[r2SCAN+rVV10] methylated amorphous SiO2 with 2.8 Si-CH3/nm² and 1.4 OH/nm² (model of SiOCH), reaction O-H* + RuCpEt(CO)2 → O-Ru(C5H5)(CO)2* + C2H6 (RuCpEt(CO)2 = dicarbonyl(cyclopentadienyl)(ethyl)ruthenium) at a full inhibitor layer of (dimethylamino)trimethylsilane (bound by SiMe3(NMe2) + H* → SiC3H9* + C2H7N; 0.7 per nm²), surface cell area 1.45 nm² (remark: an unconfirmed saddle; one patch of a glass that a learned potential made; the slab may have a lower form): interatomic distance between the reacting hydrogen and carbon atoms at the transition state = 1.25 angstrom, interatomic distance between the reacting ruthenium and oxygen atoms at the transition state = 3.66 angstrom, interatomic distance between the reacting oxygen and hydrogen atoms at the transition state = 1.61 angstrom, interatomic distance between the reacting ruthenium and carbon atoms at the transition state = 2.39 angstrom